An In<sub>Zn</sub> center (site 1 of 3) in Mg<sub>2</sub>Zn<sub>5</sub>O<sub>7</sub> in C2/m, #12 (1 out of 15) was studied in HSE06 hybrid DFT, where its computed widest gap near the Fermi level equals 2.857 eV and its computed gap between filled and empty levels equals 0.000 eV.
As measured, Al0.40Ga0.60As (alloy, F-43m) has a band gap of 1.92 eV (film, 296 K, band-edge photoluminescence peak energy, composition by AES). Within evGW0@r2SCAN, a P<sub>As</sub> center (site 1 of 5) in Ga<sub>3</sub>Al<sub>2</sub>As<sub>5</sub> in Cm, #8 (1 out of 15) is found to have a computed widest gap near the Fermi level of 1.805 eV and a computed gap between filled and empty levels of 1.805 eV.